Calculated properties

According to the study of adsorption in the RPA (on RPBE's orbitals and r²SCAN's structures), a (001)-oriented KIr2Si2 surface in I4/mmm, No. 139 (sites: 1) has an adsorption energy of CO in the RPA of -0.10 eV.
According to RPA, on RPBE's structures, a (010)-oriented nickel monosilicide surface in Cmcm, No. 63 (sites: 2) has an adsorption energy of CO in the RPA of -0.43 eV.
At the RPA, on RPBE's structures level, a (101)-oriented HfTi3Ir4 surface in I4/mmm, No. 139 (sites: 2) shows an adsorption energy of CO in the RPA of -1.26 eV.
At the RPA, on RPBE's structures level, the (110) surface of NiBe in Pm-3m (sites: 2) shows an adsorption energy of CO in the RPA of -1.40 eV.
At the RPA, on RPBE's structures level, a (001)-oriented Ca8Ni3Au5 surface in Cmm2, No. 35 (sites: 2) shows an adsorption energy of CO in the RPA of -1.40 eV.
At the RPA, on RPBE's structures level, a (001)-oriented MgRh2Pb surface in Pmma, No. 51 (sites: 2) shows an adsorption energy of CO in the RPA of -1.28 eV.
At the RPA, on RPBE's structures level, a (111)-oriented VZn2Al surface in P4/mmm, No. 123 (sites: 2) shows an adsorption energy of CO in the RPA of -1.67 eV.
At the RPA, on RPBE's structures level, a (001)-oriented Ti4Ru3Pt surface in Pmmm, No. 47 (sites: 2) shows an adsorption energy of CO in the RPA of -1.75 eV.
At the RPA, on RPBE's structures level, the (31-1) surface of Zr2Tc2C3 in C2/m (sites: 2) shows an adsorption energy of CO in the RPA of -1.11 eV.
At the RPA, on RPBE's structures level, the (001) surface of Mg2Rh2Al in I4/mmm (sites: 2) shows an adsorption energy of CO in the RPA of -0.13 eV.
At the RPA, on RPBE's structures level, a (001)-oriented Sc3Zr7W2N12 surface in C2/m, No. 12 (sites: 2) shows an adsorption energy of CO in the RPA of -1.20 eV.
At the RPA, on RPBE's structures level, a (0001)-oriented Ba2PdSi surface in R3m, No. 160 shows an adsorption energy of CO in the RPA of -0.33 eV.
At the RPA, on RPBE's structures level, a (111)-oriented Mg2Ir6B surface in Fm-3m, No. 225 shows an adsorption energy of CO in the RPA of -1.91 eV.
According to RPA, on RPBE's structures, a (0001)-oriented Ni3Al2Si3 surface in R3m, No. 160 has an adsorption energy of CO in the RPA of -0.31 eV.
At the RPA, on RPBE's structures level, the (010) surface of PdRuIr2Te8 in P-1 (sites: 2) shows an adsorption energy of CO in the RPA of -1.52 eV.
According to RPA, on RPBE's structures, a (010)-oriented CoNi3Ge4 surface in Pm, No. 6 (sites: 2) has an adsorption energy of CO in the RPA of -1.18 eV.
At the RPA, on RPBE's structures level, a (0001)-oriented ErNi2Al surface in P6_3/mmc, No. 194 shows an adsorption energy of CO in the RPA of -1.91 eV.
At the RPA, on RPBE's structures level, a (100)-oriented Sc5Zr2WN8 surface in C2/m, No. 12 (sites: 2) shows an adsorption energy of CO in the RPA of -1.42 eV.
At the RPA, on RPBE's structures level, a (001)-oriented Ba3In2O6 surface in I4/mmm, No. 139 (sites: 1) shows an adsorption energy of CO in the RPA of -0.16 eV.
According to RPA, on RPBE's structures, a (010)-oriented TiMoGa6 surface in Cmcm, No. 63 has an adsorption energy of CO in the RPA of -1.58 eV.
At the RPA, on RPBE's structures level, a (001)-oriented Ni2Pd4Cu3In3 surface in I4/mmm, No. 139 shows an adsorption energy of CO in the RPA of -1.01 eV.
According to RPA, on RPBE's structures, a (110)-oriented LiPd2Al surface in Fm-3m, No. 225 (sites: 2) has an adsorption energy of CO in the RPA of -0.73 eV.
According to RPA, on RPBE's structures, a (10-14)-oriented LuZrN2 surface in R-3m, No. 166 has an adsorption energy of CO in the RPA of -0.34 eV.
At the RPA, on RPBE's structures level, a (021)-oriented Zr3NbN4 surface in Cmmm, No. 65 (sites: 2) shows an adsorption energy of CO in the RPA of -0.87 eV.